Compound, System, Functional, Remark, Reaction energy (each species adsorbed separately) [eV]
MoF₆* dissociation to MoF₅* + F* on F/Mo(110) with an initial coverage of 7.1 F atoms/nm², 1.12 nm² cell, RPBE//rev-vdW-DF2, "this method puts whole depositions too far uphill; the layer rearranges into a higher form than its reference, and a lower one may exist; an adsorbed state may be short-lived; it may split as it lands", -1.00
reaction Ru(cymene)(chd)* + O* → Ru(cymene)* + cyclo[CH(O)CH2CH2CHCHCH]* on Ru(0001), "chd: 1,3-cyclohexadiene, cymene: p-cymene", RPBE//rev-vdW-DF2, this method puts whole depositions too far uphill, -1.77